compound; symmetry; case; functional; high-frequency dielectric constant ε∞ in the independent-particle approximation
elpasolite AlCs2F6K; -; gap: HSE06, wavelength: 193, thickness: 500; r2SCAN with independent particles and HSE06's gap; 2.19
cubic F6NaSb; #225; gap: HSE06, wavelength: 589, thickness: 500; r2SCAN with independent particles and HSE06's gap; 1.75